DFT results

1. alpha-MoSi<sub>2</sub> [I4/mmm, no. 139]: revPBE bulk modulus B<sub>0</sub> 201 GPa; vs observed: bulk modulus 188.7 GPa (tetragonal, 298 K, about 95% dense, 5.966 g/cc)
2. Bi2ZnB2O7 [Pba2]: DFT (LDA) C33 186 GPa, C44 62.5 GPa, C66 48.8 GPa